Calculated properties

crystal  space group  method  result
FeC₆O₄Cl₂·3H₂O  C2/c  r2SCAN+U+rVV10  electrons per atom (filled shells, Fe 3d) 6.1; band centre from the valence band top (filled shells, Fe 3d) -3.49 eV; electrons per atom (filled shells, H 1s) 0.4; band centre from the valence band top (filled shells, H 1s) -8.87 eV; electrons per atom (filled shells, C 2p) 2.2; band centre from the valence band top (filled shells, C 2p) -6.57 eV
CaFe2I8  C2/m  r2SCAN+U+rVV10  electrons per atom (filled shells, Fe 3d) 6.1; band centre from the valence band top (filled shells, Fe 3d) -5.44 eV; electrons per atom (filled shells, I 5p) 5.4; band centre from the valence band top (filled shells, I 5p) -1.43 eV
In7RhGeO8  F-43m  r2SCAN meta-GGA  electrons per atom (filled shells, In 5s) 0.9; band centre from the valence band top (filled shells, In 5s) -4.08 eV; electrons per atom (filled shells, In 5p) 1.1; band centre from the valence band top (filled shells, In 5p) -2.96 eV; electrons per atom (filled shells, Rh 4d) 8.5; band centre from the valence band top (filled shells, Rh 4d) -1.27 eV
Ba₃YbNb₂O₉  P3̄m1  r2SCAN meta-GGA  electrons per atom (filled shells, Nb 4d) 2.6; band centre from the Fermi level (filled shells, Nb 4d) -6.46 eV; electrons per atom (filled shells, O 2p) 5.0; band centre from the Fermi level (filled shells, O 2p) -5.17 eV
In₇Ga₄  P6̄m2  r2SCAN meta-GGA  electrons per atom (filled shells, Ga 4p) 2.0; band centre from the Fermi level (filled shells, Ga 4p) -3.55 eV
Bi2NiRhO8  P2/m  r2SCAN+U  electrons per atom (filled shells, Bi 6s) 1.1; band centre from the Fermi level (filled shells, Bi 6s) -9.96 eV; electrons per atom (filled shells, Bi 6p) 1.1; band centre from the Fermi level (filled shells, Bi 6p) -5.27 eV; electrons per atom (filled shells, Ni 3d) 8.1; band centre from the Fermi level (filled shells, Ni 3d) -3.19 eV
Ba₆Sb₂NSe  P2₁/c  r2SCAN+rVV10  electrons per atom (filled shells, N 2p) 4.8; band centre from the Fermi level (filled shells, N 2p) -1.93 eV; electrons per atom (filled shells, Se 4p) 5.3; band centre from the Fermi level (filled shells, Se 4p) -3.52 eV
CsNpI₆  R3̄m  r2SCAN+U  electrons per atom (filled shells, Cs 5p) 6.0; band centre from the Fermi level (filled shells, Cs 5p) -7.60 eV; electrons per atom (filled shells, Np 6d) 2.4; electrons per atom (filled shells, Np 5f) 3.9; band centre from the Fermi level (filled shells, Np 5f) -1.39 eV; electrons per atom (filled shells, I 5p) 5.2